When SrO (rock-salt, Fm-3m) is measured, the band gap is 5.9 eV. Calculations on SrO in P63mc with r2SCAN+D3(BJ)-ATM yield a calculated band gap of 3.0 eV.